{"compound": "MnFe2S4", "space_group": "C2/m", "method": "DFT (PBEsol)", "remark": "doubtful", "mass density [g cm⁻³]": 5.475, "mean NN distance [Å]": 2.211, "length of lattice vector a [Å]": 11.04, "unit cell dimension b [Å]": 3.244, "cell length c [Å]": 5.603, "lattice angle β of the conventional cell [degrees]": 116.9}
{"compound": "HfVSe2Te2", "space_group": "P-3m1", "method": "r²SCAN+D3(BJ)", "mass density [g cm⁻³]": 7.128, "mean NN distance [Å]": 2.702, "length of lattice vector a [Å]": 3.729, "cell length c [Å]": 12.43, "average V-site bond length (6 nearest neighbors) [Å]": 2.563}